DFT results

compound  space group  system  theory  work function [eV]  measured
TmNiSi2 (001) surface  Cmcm  spin-restricted  r2SCAN  4.23  -
tetragonal tungsten disilicide (103) surface  I4/mmm  -  r2SCAN  4.55  WSi2 (I4/mmm): work function 4.62 eV
UNi8 (101) surface  I4/mmm  spin-restricted  r2SCAN  4.45  -
YCu2Si2 (101) surface  P4/nmm  -  r2SCAN  3.29  -